formula & space group & case & functional & remark & result \\
\hline
pair of neutral Ba and Bi atoms in vacuum & - & lowest state found, impact parameter b = 0, vs. E$_{cm}$ & scalar-relativistic LDA & not checked against measurements; lacks spin-orbit coupling, which matters here & minimum internuclear distance at a collision energy of 1 eV 2.298 angstrom; minimum internuclear distance at a collision energy of 3 eV 2.184 angstrom; minimum internuclear distance at a collision energy of 10 eV 1.962 angstrom; minimum internuclear distance at a collision energy of 30 eV 1.684 angstrom; minimum internuclear distance at a collision energy of 100 eV 1.353 angstrom \\
gaseous TiF4(thf) & - & name: tetrafluoro(tetrahydrofuran)titanium & ωB97M-V//ωB97X-D3(BJ) & - & titanium 3d content of the orbital containing the added electron in the relaxed negative ion 75 %; fluorine 2p content of the orbital containing the added electron in the relaxed negative ion 13 %; fraction of the excess-electron orbital not spanned by the occupied free-atom shells at the anion equilibrium geometry 11 %; √⟨r²⟩ of the excess-electron orbital at the anion's equilibrium structure 1.1 angstrom \\
ZrO$_2$ in the tetragonal P42/nmc phase with 3.12% indium and 3.12% niobium substitution on the cation sublattice & - & fully relaxed Zr$_{30}$InNbO$_{64}$ supercell, one special quasi-random structure & hybrid DFT (HSE06) & not checked against measurements & shortest lattice parameter of the pseudocubic cell 5.074 angstrom; median of the three pseudocubic lattice parameters 5.075 angstrom; longest pseudocubic lattice constant 5.214 angstrom \\
subsurface interstitial H under the Al/Ir-terminated IrAl(110) surface & - & the most weakly bound atom of an adsorbed layer of 9.8 H atoms/nm² (5 per cell), with the others left on the surface, most stable site up to 2.15 Å deep & BEEF-vdW on rescaled rev-vdW-DF2 geometries & the same calculation in rev-vdW-DF2 missed its lab check on pure metals & energy with respect to surface-adsorbed H 1.29 eV \\
a-Si$_3$N$_4$ with an areal density of 4.3 per nm² for NH$_2$ and 4.3 per nm² for NH & - & reaction N-H* + Ru(tmm)(CO)3 → N-Ru(CO)3(tmm·H)* (Ru(tmm)(CO)3 = tricarbonyl(trimethylenemethane)ruthenium) at a full inhibitor layer of trichloro(propyl)silane (bound by Si(nPr)Cl3 + H* → SiC3H7Cl2* + HCl; 2.6 per nm²), less one molecule per cell,, simulation cell cross-section 1.16 nm² & rev-vdW-DF2//r2SCAN+rVV10 & not checked against measurements; its edge-sharing tetrahedra may be unusually reactive; one patch of a glass that a learned potential made; the slab has a lower form & reaction energy with the products still adsorbed, referenced to the separated reactants 0.95 eV \\
InMe3 adsorbed on amorphous SiO2 with 2.1 OSiMe3 and 2.1 OH per nm² & - & coverage 0.69 per nm², intact & r2SCAN+rVV10 & distant slab atoms move, so it may depend on the cell's size; one small patch, and a learned potential made the glass; the surface is metastable, as it has a lower form & slab deformation energy 0.16 eV; adsorbate deformation energy 0.08 eV; interaction energy of the strained adsorbate and surface in the distortion/interaction analysis -1.11 eV; non-local dispersion part of the adsorption energy -0.43 eV \\
a-InGaZnO$_4$ (cooling rate 3 K/ps) & - & O atom (bonded to 2 In and 1 Ga at 1.83 to 2.18 Å), undefected host, quenched structure no. 3 & HSE06 on r2SCAN geometries & such values missed their lab check; a learned potential made the glass & oxygen-17 quadrupolar coupling C_Q 4.92 MHz \\
amorphous Al$_2$O$_3$ with 7.2 OH/nm² & - & reaction MoOF4 → MoOF3* + F* at a full inhibitor layer of (dimethylamino)trimethylsilane (bound by SiMe3(NMe2) + H* → SiC3H9* + C2H7N; 2.7 per nm²), simulation cell cross-section 1.11 nm² & optB88-vdW//r2SCAN+rVV10 & not checked against measurements; from a constrained structure, not a true saddle; one patch of a glass that a learned potential made; the slab has a lower form & transition-state energy referenced to the reactants at infinite separation 0.34 eV; activation energy E$_a$ referenced to the adsorbed state 1.07 eV; shift of the transition-state energy by the inhibitor, inhibited less uninhibited surface, each at its best site 0.87 eV \\
coherent, periodic (111) multilayer of perovskite-phase SrTiO$_3$ and SrHfO$_3$ & - & P$\bar{1}$ phase, 3/1 cation-layer periodicity, no external stress & r2SCAN+rVV10 & not checked against measurements & O contribution to the valence band maximum 0.97; Ti weight at the conduction band minimum (CBM) 0.87; Hf weight at the conduction band minimum (CBM) 0.05 \\
La-doped wurtzite AlN with La on 25% of cation sites, confined to alternate (0001) planes & - & σ = 0, Al$_{36}$La$_{12}$N$_{48}$ supercell & DFT-LDA & - & κ$_⊥$ (static, perpendicular to c, fixed strain) 14.17; c-axis static dielectric constant, strain-clamped 13.21 \\
rs-AlN with 25 cation% Y & - & fully relaxed Al$_{36}$Y$_{12}$N$_{48}$ supercell, one special quasi-random structure & DFT-LDA & the same calculation in r2SCAN+rVV10 missed its lab check & E − E$_{wz}$ 280.7 meV per formula unit \\
sinoite (Si$_2$N$_2$O) & - & Al replacing Si, charge +1, spin 1, about C1 symmetry, nucleus: Al with 1 O at 1.67 Å and 3 N at 1.79 to 1.90 Å, part of the defect, 1.88 Å from the atom with the most spin & DD-PBE0 on HSE06 geometries & the isotropic part lacks core polarization & ²⁷Al isotropic hyperfine coupling constant -24.8 MHz; b(²⁷Al) = (A$_∥$ − A$_{iso}$)/2 -0.42 MHz \\
gaseous MnMe(CO)4⁺ & - & quartet, cation of: tetracarbonyl(methyl)manganese & ωB97X-D3(BJ) & a ground state's spin is unsure & ZPVE 1.803 eV \\
Si & Fd-3m & ordered alloy with In on 1 of 16 Si sites, neutral Si15In cell of symmetry F-43m, in tension along [111], other stresses relaxed & HSE06 on r2SCAN geometries & on a coarse k-mesh that may miss the band edges & band gap at the r2SCAN peak stress (highest occupied to lowest unoccupied level, zero if the solute adds carriers) 0.00 eV \\
CHOH* dissociation to CH* and OH* on the silicon-terminated (021) surface of C49-phase TiSi$_2$ (a < c < b setting) & - & - & harmonic transition-state theory on rev-vdW-DF2 & this method missed its lab check on barriers & log10 of the forward rate constant in s⁻¹ at 200 °C 6.4; log10 of the forward rate constant in s⁻¹ at 300 °C 7.6; log10 of the forward rate constant in s⁻¹ at 400 °C 8.4; log10 k$_b$ (s⁻¹ per site, unit coverages) at 300 °C -12.0 \\
the gas-phase reaction Ge(iBu)Cl3 → GeHCl3 + Me2C=CH2 & - & - & PBE0-D3(BJ) & not checked against measurements & enthalpy of activation at 298 K (one step) 290.5 kJ/mol; activation entropy ΔS‡ at T = 298 K and p = 1 bar for a single step -14 J/(mol K) \\
CH$_3$CH(CH$_3$)N* dissociation to CH$_3$C(CH$_3$)N* + H* at the (111) surface of nickel & - & - & harmonic transition-state theory on RPBE//rev-vdW-DF2 & - & log10 of the forward rate constant in s⁻¹ at 200 °C 4.6; log10 of the forward rate constant in s⁻¹ at 300 °C 6.1; log10 of the forward rate constant in s⁻¹ at 400 °C 7.2; log10 k$_b$ (s⁻¹ per site, unit coverages) at 300 °C 5.2 \\
TiN(100) (clean surface) & - & reaction BuSH → SBu* + H* (by S-H scission, with the H going to the surface's N; BuSH = butanethiol), at a gas pressure of 10 Pa, in a 1.16 nm² simulation cell & transition-state theory on rev-vdW-DF2//r2SCAN+rVV10 & this method missed its lab check on sticking probabilities; with estimated vibrations & decadic logarithm of the rate coefficient in s⁻¹ for reaction out of the adsorbed state at 250 °C 11.5 \\
aqueous cleavage of the Ge-Ge bond of GeH2(GeH3)-GeH3 (a cluster model of germanium) by HF with acetic acid & - & 1 M pre-complexed etchant, +3 explicit H2O, direct reaction, no adduct formed & PBE0-D3(BJ)/SMD//B3LYP-D4 & this method missed its lab check & complexation free energy at 25 °C (reactant complex minus separated reactants) 26.4 kJ/mol; activation free energy with respect to the isolated reactants at 25 °C (Ge–Ge scission with Ge–F formation and 2 H transfers) 160.1 kJ/mol; Gibbs free energy change from the separated reactants to the product complex at 25 °C 50.4 kJ/mol \\
Ge substituting for Zr at the 180° domain wall on (010) in ferroelectric orthorhombic (Pca2_1) ZrO$_2$ & - & defect of charge 0 at (0, 0, 0) in paraelectric parent coordinates, one per 54 Å² of wall, tetragonal pattern unreversed, polar layers unshifted & r2SCAN+rVV10 & - & minimum Ge bond length at the lowest-energy domain-wall site 1.80 angstrom; Bader charge on Ge at the lowest-energy domain-wall site 2.49 e; shortest germanium bond in the energetically preferred domain 1.85 angstrom; Bader charge of Ge in its preferred domain 2.51 e \\
cleavage of the W(CO)–CO bond in gas-phase W(CO)$_2$ & - & - & ωB97M-V//ωB97X-D3(BJ) & not checked against measurements; a ground state's spin is unsure & ΔE$_{diss}$(0 K) 2.02 eV \\
gas-phase reaction B(OH) → B + OH & - & - & a collision-limit estimate on CCSD(T)//PBE0-D3(BJ) & not checked against measurements & common logarithm of an upper bound on the high-pressure-limit rate constant in s⁻¹ at 200 °C -54.7; common logarithm of an upper bound on the high-pressure-limit rate constant in s⁻¹ at 300 °C -42.3; common logarithm of an upper bound on the high-pressure-limit rate constant in s⁻¹ at 400 °C -33.6 \\
gaseous MoO2F2 & - & 10 Pa in 100 Pa N$_2$ & ωB97M(2)//PBE0-D3(BJ) & not checked against measurements & common logarithm of the equilibrium monomer content at 100 °C, as a fraction of formula units 0.0; common logarithm of the equilibrium monomer content at 200 °C, as a fraction of formula units 0.0; common logarithm of the equilibrium monomer content at 300 °C, as a fraction of formula units 0.0; common logarithm of the equilibrium monomer content at 400 °C, as a fraction of formula units 0.0 \\
amorphous mixed oxide of indium, gallium and zinc in the atomic proportions 5:1:3 & - & O atom (bonded to 4 In; 3.57 Å from the defect) at interstitial H (charge +1; as a hydroxyl; nearest metals Zn at 2.3 Å, Zn at 2.6 Å, In at 2.6 Å, In at 2.6 Å and Ga at 2.8 Å) & HSE06 on r2SCAN geometries & such values missed their lab check; a learned potential made the glass; the sign means little, as η is near 1 & oxygen-17 quadrupolar coupling C_Q 2.54 MHz \\
O$_3$ adsorbed on the clean Pt(111) surface & - & coverage 0.94 per nm², reacted: split into O2 (on Pt) and O (on Pt), 1 O-O bond opened & r2SCAN+rVV10 & this method missed its lab check; other products may be lower & reactive adsorption energy from the gas (negative if exothermic) -3.89 eV \\
neutral aqueous hydrolysis of InCl$_2$(H$_2$O)–AsH$_2$ (a cluster mimicking InAs) at the In–As bond & - & hydrolysis in pure water, 3 additional explicit water molecules & ωB97M-V/SMD//B3LYP-D4 & this method missed its lab check; the change with temperature is unreliable; the metal has fewer neighbors than in many solids, so may react far more easily than its film; the metal may hold too few waters; ωB97M-V's barriers on metals are below measured ones & activation free energy at 80 °C (largest rise from the reactants or any earlier minimum) 102.1 kJ/mol; log10 of the per-bond transition state theory rate in s⁻¹ at 80 °C in pure H2O -2.2; activation free energy at 160 °C (largest rise from the reactants or any earlier minimum) 116.6 kJ/mol; log10 of the per-bond transition state theory rate in s⁻¹ at 160 °C in pure H2O -1.1 \\
amorphous mixed oxide of indium, gallium and zinc in the atomic proportions 2:1:1 & - & O atom (bonded to 1 In and 2 Zn; 3.98 Å from the defect) at interstitial H (charge +1; as a hydroxyl; nearest metals In at 2.6 Å, Ga at 2.6 Å, In at 2.7 Å, Ga at 2.8 Å and In at 2.8 Å) & DFT (r2SCAN) & not checked against measurements; a learned potential made the glass; without the cell's charged background, about 0.2 eV higher per unit of positive charge; with the core hole its sign may differ & initial-state contribution to the O 1s binding energy shift from the average over O atoms in the defect-free film -0.46 eV; initial-state O 1s core-level shift (CLS) from the same atom's binding energy in the pristine structure 0.04 eV \\
Al3Sc & Pm-3m & free-standing 3.03 nm thick (110) film, 21 atomic layers, both faces Al-terminated, 300 K, current along [1-10] & DFT (r2SCAN) & not checked against measurements & ballistic conductance per width G/W at -0.2 eV relative to the Fermi level 17.2 G₀/nm; ballistic conductance per width G/W at -0.1 eV relative to the Fermi level 17.9 G₀/nm; ballistic conductance per width G/W at +0.1 eV relative to the Fermi level 17.7 G₀/nm; ballistic conductance per width G/W at +0.2 eV relative to the Fermi level 15.7 G₀/nm \\
amorphous mixed oxide of indium, gallium and zinc in the atomic proportions 4:1:1 & - & In atom (bonded to 6 O; 3.26 Å from the defect) at interstitial H (charge -1; as a hydroxyl; nearest metals Zn at 2.2 Å, In at 2.4 Å, In at 2.6 Å, Ga at 2.7 Å and Zn at 3.2 Å) & LAK on r2SCAN geometries & such values missed their lab check, which had only other elements; a learned potential made the glass; the structure isn't a minimum in HSE06; metals trap two of the electrons, and in HSE06 such forms are almost never as stable as charge +1; includes a lasting rearrangement of the glass & ¹¹⁵In NMR quadrupolar coupling parameter C_Q 97 MHz \\
hexagonal SiC & P6$_3$mc, hexagonal & double-layer Shockley stacking fault (5,1) on the (0001) basal plane, 6H polytype, Zhdanov notation read towards the Si face & PBEsol on r2SCAN geometries & - & −eΔφ across the fault, going toward the cation face (φ = electrostatic potential) -0.004 eV \\
loss of H⁺ from the neutral complex [WO(O$_2$)$_2$(H$_2$O)$_2$] to give [WO(O$_2$)$_2$(OH)(H$_2$O)]⁻ in water & - & ligand, in any protonation state: peroxide & r2SCAN-D4/SMD//B3LYP-D4 with 12 explicit outer waters & the same calculation in ωB97M-V/SMD missed its lab check; the method's mean absolute error on like measurements is 2.6 log units & acid ionization constant (pK_a) at 25 °C -0.2 \\
EtOH adsorbed on bare β-Mo2N(001) & - & undissociated, 0.69 molecules/nm² & r2SCAN+rVV10 & the surface is metastable, as it has a lower form & slab deformation energy 0.07 eV; adsorbate deformation energy 0.04 eV; interaction energy of the strained adsorbate and surface in the distortion/interaction analysis -1.24 eV; non-local dispersion part of the adsorption energy -0.32 eV \\